Al$_2$AgLiTe$_2$Se$_2$ [C2] by HSE06 → highest Γ-point phonon frequency of the simulation cell 391.7 1/cm, ΔH$_{mix}$ relative to LiAgAl$_2$Se$_4$ (I$\bar{4}$2m) and LiAgAl$_2$Te$_4$ (I$\bar{4}$2m) 7.546 meV/atom
Au$_4$Tl$_4$Se$_2$TeS [Imm2] by r2SCAN+SOC → directional harmonic mean hole mass ⟨1/m$_h$*⟩⁻¹ 0.568 mₑ
TiW$_3$ [Fm$\bar{3}$m], same cell size and shape as W$_3$Mo by HSE06 → computed energy band gap 0.00 eV
TaRbOBr$_4$ [C2] by PBEsol (remark: doubtful) → directional harmonic mean hole mass ⟨1/m$_h$*⟩⁻¹ 1.514 mₑ
rocksalt indium phosphide [Fm$\bar{3}$m], -1.5% [111] uniaxial strain by HSE06 → average DOS within approximately ±0.2 eV of the Fermi level 0.436 states/eV per atom, average electron speed at the Fermi level 7.687 10⁵ m/s, strain-induced change in total energy 1.146 meV/atom, uniaxial stress (+ tensile, − compressive) -1.332 GPa
hexagonal InFeO3 [P63/mmc], at 3 GPa by PBEsol+DMFT (remark: not the ground state) → computed energy band gap 2.75 eV
Al$_5$InN$_6$ [P31m] by HSE06 → computed direct band gap 4.399 eV
Al$_2$In$_3$As$_5$ [R3m], +4.5% [0001] uniaxial strain by GFN1-xTB (tight binding) (remark: without LO-TO splitting) → highest-frequency Γ mode without LO–TO splitting 332 1/cm
C5N4 [R3c], at 1 GPa by LC-ωPBE → computed energy band gap 13.39 eV
IrNbSi$_2$ [Pmc2$_1$] by r²SCAN → dimensionless electron–phonon coupling λ$_{el}$-ph 0.361, electron mean free path at 300 K 4.669 nm
Fe$_2$CuIO$_6$ [R3] by PBEsol (remark: without LO-TO splitting) → highest-frequency Γ mode without LO–TO splitting 566 1/cm
Al$_2$ZnPdEu [Fmm2] by r2SCAN+SOC → net spin moment 1.38 μB/atom